PBEsol predicts that 6-atom Rh nucleus on a substrate-free MoS₂ monolayer with one S vacancy for every 16 top S sites (lowest-energy isomer identified, without surface reaction) (remark: the same calculation in r2SCAN+rVV10 missed its lab check; each separated part has a vacancy of its own; rests on an intact structure that is metastable against reacting with the surface) has an energy gain per atom on clustering of isolated adatoms (positive if clustering is favourable) of -0.44 eV, a single-atom removal energy, referenced to an isolated adatom on the surface of -0.59 eV, a binding energy relative to separate adsorbed clusters of 4 and 2 atoms (positive if bound) of -0.57 eV and a binding energy relative to separate adsorbed clusters of 3 and 3 atoms (positive if bound) of -1.39 eV.
PBEsol gives a 5-atom cluster of indium on an α-cristobalite SiO₂(101) slab terminated with 4.9 single silanols nm⁻² (lowest-energy isomer identified, without surface reaction) (remark: the same calculation in r2SCAN+rVV10 missed its lab check) an energy gain per atom on clustering of isolated adatoms (positive if clustering is favourable) of 1.04 eV, a cluster binding energy per atom with respect to atoms in vacuum (> 0 if bound) of 1.64 eV and a binding energy relative to separate adsorbed clusters of 3 and 2 atoms (positive if bound) of 2.40 eV.
PBEsol gives Cu(111)-supported Cu3 cluster (lowest-energy isomer identified, without surface reaction) (remark: the same calculation in r2SCAN+rVV10 missed its lab check) an energy gain per atom on clustering of isolated adatoms (positive if clustering is favourable) of 0.24 eV, a single-atom removal energy, referenced to an isolated adatom on the surface of 0.48 eV, an energy per atom relative to the bulk metal of 0.72 eV and a cluster binding energy per atom with respect to atoms in vacuum (> 0 if bound) of 3.36 eV.
r2SCAN+rVV10 gives Ni_5/θ-TaN(0001):NH (1 ML, on the next N sites) (lowest-energy isomer identified, without surface reaction) (remark: this method missed its lab check; a lower flat form between the capping groups may have been missed; a much lower form may have been missed; rests on an intact structure that is metastable against reacting with the surface; the program warned about an electronic state; the slab's magnetism may be an artefact; a cluster changed between flat and heaped in this method; the flat form may be barely stable, or a saddle; an idealized termination) an energy gain per atom on clustering of isolated adatoms (positive if clustering is favourable) of 0.24 eV, a single-atom removal energy, referenced to an isolated adatom on the surface of -0.07 eV, an energy per atom relative to the bulk metal of 1.96 eV, a cluster binding energy per atom with respect to atoms in vacuum (> 0 if bound) of 2.89 eV and a binding energy relative to separate adsorbed clusters of 3 and 2 atoms (positive if bound) of 1.24 eV.
r2SCAN+rVV10 gives a cluster of 3 Fe atoms on the clean Ti termination of TiN(111) (lowest-energy isomer identified, without surface reaction) (remark: this method missed its lab check; the program warned about an electronic state; the slab's magnetism may be an artefact) an energy gain per atom on clustering of isolated adatoms (positive if clustering is favourable) of 0.31 eV, a single-atom removal energy, referenced to an isolated adatom on the surface of 0.67 eV, an energy per atom relative to the bulk metal of 0.63 eV and a cluster binding energy per atom with respect to atoms in vacuum (> 0 if bound) of 4.26 eV.
RPBE predicts that a cluster of 2 iridium atoms on the ruthenium (0001) surface with a quarter monolayer of oxygen ordered (2×2) in hcp hollow sites (putative ground state, reactive adsorption included) (remark: the same calculation in r2SCAN+rVV10 missed its lab check; it reacts with the surface, and a lower structure may well be missing) has an energy gain per atom on clustering of isolated adatoms (positive if clustering is favourable) of 1.00 eV, an energy per atom relative to the bulk metal of 1.35 eV and a cluster binding energy per atom with respect to atoms in vacuum (> 0 if bound) of 5.18 eV.
rev-vdW-DF2 predicts that Cu_2 supported on Si(100)(2×1)-Cl, two Cl per dimer (one on each dimer atom) (lowest-energy isomer identified, without surface reaction) (remark: the same calculation in r2SCAN+rVV10 missed its lab check; an atom lies within the surface; rests on an intact structure that is metastable against reacting with the surface) has an energy gain per atom on clustering of isolated adatoms (positive if clustering is favourable) of 0.40 eV, a single-atom removal energy, referenced to an isolated adatom on the surface of 0.79 eV, an energy per atom relative to the bulk metal of 1.45 eV and a cluster binding energy per atom with respect to atoms in vacuum (> 0 if bound) of 2.15 eV.
HSE06+D3(BJ)//r2SCAN+rVV10 predicts that Ta_6 on clean monoclinic HfO₂(1̄11) (lowest-energy isomer identified, without surface reaction) (remark: the same calculation in r2SCAN+rVV10 missed its lab check; rests on an intact structure that is metastable against reacting with the surface) has an energy gain per atom on clustering of isolated adatoms (positive if clustering is favourable) of 2.56 eV and a binding energy relative to separate adsorbed clusters of 4 and 2 atoms (positive if bound) of 3.87 eV.
RPBE predicts that cluster of 6 Ni atoms on Co(0001) (lowest-energy isomer identified, without surface reaction) (remark: the same calculation in r2SCAN+rVV10 missed its lab check) has an energy gain per atom on clustering of isolated adatoms (positive if clustering is favourable) of 0.46 eV, a single-atom removal energy, referenced to an isolated adatom on the surface of 0.76 eV, an energy per atom relative to the bulk metal of 0.40 eV, a cluster binding energy per atom with respect to atoms in vacuum (> 0 if bound) of 3.74 eV, a binding energy relative to separate adsorbed clusters of 4 and 2 atoms (positive if bound) of 1.18 eV and a binding energy relative to separate adsorbed clusters of 3 and 3 atoms (positive if bound) of 1.13 eV.
r2SCAN+rVV10 gives a 5-atom Rh cluster on bare β-Si3N4(0001) (lowest form found, unreacted with the surface) (remark: this method missed its lab check; the surface is metastable, as it has a lower form; the flat form isn't level) an energy gain per atom on clustering of isolated adatoms (positive if clustering is favourable) of 0.11 eV, a single-atom removal energy, referenced to an isolated adatom on the surface of 0.11 eV, an energy per atom relative to the bulk metal of 0.64 eV, a cluster binding energy per atom with respect to atoms in vacuum (> 0 if bound) of 5.15 eV and a binding energy relative to separate adsorbed clusters of 3 and 2 atoms (positive if bound) of -0.53 eV.
HSE06+D3(BJ)//r2SCAN+rVV10 predicts that a 2-atom Rh cluster on bare bixbyite In2O3(111) (putative ground state, reactive adsorption included) (remark: the same calculation in r2SCAN+rVV10 missed its lab check; it reacts with the surface, and a lower structure may well be missing) has an energy gain per atom on clustering of isolated adatoms (positive if clustering is favourable) of 0.54 eV and a cluster binding energy per atom with respect to atoms in vacuum (> 0 if bound) of 2.96 eV.
HSE06+D3(BJ)//r2SCAN+rVV10 predicts that a 2-atom Ir cluster on bare wurtzite ZnO(10-10) (lowest form found, unreacted with the surface) (remark: the same calculation in r2SCAN+rVV10 missed its lab check; rests on an intact structure that is metastable against reacting with the surface) has an energy gain per atom on clustering of isolated adatoms (positive if clustering is favourable) of 1.16 eV, a single-atom removal energy, referenced to an isolated adatom on the surface of 2.32 eV and a cluster binding energy per atom with respect to atoms in vacuum (> 0 if bound) of 3.66 eV.
PBEsol gives Au_4 on clean AlN(101̄0) (lowest-energy isomer identified, without surface reaction) (remark: the same calculation in r2SCAN+rVV10 missed its lab check; a larger cell may hold a lower, longer shape) an energy gain per atom on clustering of isolated adatoms (positive if clustering is favourable) of 0.85 eV, a single-atom removal energy, referenced to an isolated adatom on the surface of 1.36 eV, an energy per atom relative to the bulk metal of 0.59 eV, a cluster binding energy per atom with respect to atoms in vacuum (> 0 if bound) of 3.15 eV and a binding energy relative to separate adsorbed clusters of 2 and 2 atoms (positive if bound) of 0.42 eV.
rev-vdW-DF2 predicts that W_5 on clean MgO(100) (lowest-energy isomer identified, without surface reaction) (remark: the same calculation in r2SCAN+rVV10 missed its lab check) has an energy gain per atom on clustering of isolated adatoms (positive if clustering is favourable) of 3.68 eV, a single-atom removal energy, referenced to an isolated adatom on the surface of 5.22 eV, an energy per atom relative to the bulk metal of 3.38 eV, a cluster binding energy per atom with respect to atoms in vacuum (> 0 if bound) of 5.35 eV and a binding energy relative to separate adsorbed clusters of 3 and 2 atoms (positive if bound) of 5.78 eV.
r2SCAN+rVV10 predicts that a 2-atom Ni cluster on monolayer WS2 (lowest form found, unreacted with the surface) (remark: this method missed its lab check) has an energy gain per atom on clustering of isolated adatoms (positive if clustering is favourable) of 0.04 eV, a single-atom removal energy, referenced to an isolated adatom on the surface of 0.09 eV, an energy per atom relative to the bulk metal of 1.81 eV and a cluster binding energy per atom with respect to atoms in vacuum (> 0 if bound) of 3.03 eV.
RPBE gives cluster of 4 Mg atoms on W(110) (lowest-energy isomer identified, without surface reaction) (remark: the same calculation in r2SCAN+rVV10 missed its lab check) an energy gain per atom on clustering of isolated adatoms (positive if clustering is favourable) of 0.07 eV, an energy per atom relative to the bulk metal of -0.50 eV, a cluster binding energy per atom with respect to atoms in vacuum (> 0 if bound) of 1.84 eV and a binding energy relative to separate adsorbed clusters of 2 and 2 atoms (positive if bound) of 0.16 eV.